{"formula": "SrPdP", "sg": "No. 109", "xc": "r²SCAN+SOC", "remark": "doubtful: it includes the strain energy of another functional's geometry", "formation energy [eV/atom]": -1.11}
{"formula": "PdGeS3", "case": "free-standing 2D crystal", "xc": "HSE03", "remark": "doubtful: this method may have relaxed the cell to another structure than the given one", "ionization potential [eV]": 6.98}